{"formula": "one helium atom introduced into the amorphous Ti42Si8N50 structure", "case": "mean of the per-cell values", "xc": "r2SCAN on a learned potential's geometries", "remark": "a learned potential made the glass; too high, as those sites weren't relaxed in DFT", "median of E_site − E_min over the other sites [eV]": 1.83}